Simulation summary

| formula | symmetry | theory | average volume per atom [Å3/atom] |
|---|---|---|---|
| Na6O(PO4)Cl | F-43m | r2SCAN meta-GGA | 15.7 |
| Ag2TeSeS2 | Cc | r2SCAN+rVV10 | 23.5 |
| μ-phase Ta7Fe6 | - | r2SCAN meta-GGA | 14.8 |
| Ta5Rh4Pd | P4/mmm | r2SCAN meta-GGA | 15.7 |
| C18H14N4S3 | C2/c | r2SCAN+rVV10 | 10.4 |
| Zr2V3Si4 | P2_1/c | r2SCAN meta-GGA | 14.9 |
| La2YScBi4 | P2/m | r2SCAN+rVV10 | 32.6 |
| Na2TmSbSe4 | P2/m | r2SCAN+rVV10 | 24.9 |
| MgAl2Se4 | I-42m | r2SCAN+rVV10 | 24.9 |
| MgNi3(P2O7)2 | P21/c | r2SCAN+U | 10.5 |
| Y(SH)3 | P6_3/m | r2SCAN meta-GGA | 15.9 |
| Mo8Cr | I4/mmm | r2SCAN meta-GGA | 15.3 |
| Pd2AuZn4 | I4/mmm | r2SCAN meta-GGA | 15.8 |
| RhPdPt | P3m1 | r2SCAN meta-GGA | 14.7 |
| Ta3Fe2Ru | P4/mmm | r2SCAN meta-GGA | 14.9 |
| RbCdAlF6 | Imma | r2SCAN meta-GGA | 14.9 |
| KCuSnCl6 | P-31c | r2SCAN+rVV10 | 26.9 |
| Ta4NiP | P4/mcc | r2SCAN meta-GGA | 15.4 |
| Sc3Ir2Ga3 | P-62m | r2SCAN meta-GGA | 17.8 |
| Tl2PbPu3O12 | P-1 | r2SCAN+U | 16.9 |
| TiVMn2 | P4/mmm | r2SCAN meta-GGA | 13.4 |
| CaHf4S8 | R-3m | r2SCAN meta-GGA | 23.1 |
| Hf3Se4 | C2/m | r2SCAN meta-GGA | 21.9 |
| HfTi3C2S2 | P3m1 | r2SCAN meta-GGA | 13.1 |